Calculations on Pb<sub>3</sub>Si<sub>3</sub>N<sub>8</sub> (C2) with PBEsol yield a mean Pb-site bond distance (CN = 4) of 2.135 Å. Calculations on CdPbO<sub>2</sub> (P2<sub>1</sub>/m) with PBE+D3(BJ) yield a mean Pb-site bond distance (CN = 4) of 2.359 Å. Calculations on PbSi<sub>3</sub>O<sub>8</sub> (C2) with PBEsol yield a mean Pb-site bond distance (CN = 4) of 2.065 Å. Calculations on PbSi<sub>2</sub>N<sub>4</sub> (P2<sub>1</sub>/m) with r2SCAN yield a mean Pb-site bond distance (CN = 4) of 2.113 Å. With PBEsol, we obtain for PbGeSi<sub>2</sub>O<sub>8</sub> (C2) a mean Pb-site bond distance (CN = 4) of 2.061 Å. Calculations on PbGe3Si2N8 (Pm) with PBE yield a mean Pb-site bond distance (CN = 4) of 2.117 Å. Calculations on Pb<sub>2</sub>Si<sub>3</sub> (C2/m) with r2SCAN yield a mean Pb-site bond distance (CN = 4) of 2.765 Å. With r2SCAN, we obtain for PbSi<sub>7</sub> (Pm) a mean Pb-site bond distance (CN = 4) of 2.594 Å. Calculations on Pb3GeO4 (Cm) with rev-vdW-DF2 yield a mean Pb-site bond distance (CN = 4) of 2.428 Å. Calculations on Ta2PbS6 (C2/m) with PBE+D3(BJ) yield a mean Pb-site bond distance (CN = 4) of 2.950 Å.